DFT results

1. [MnCl$_3$(H$_2$O)$_3$] dissolved in water, octahedral, quintet: ωB97M-V/SMD//B3LYP-D4 with no outer waters lowest Wiberg bond order from Mn to Cl 0.50, highest Wiberg bond order from Mn to Cl 0.58, lowest Wiberg bond order from Mn to water 0.14, highest Wiberg bond order from Mn to water 0.22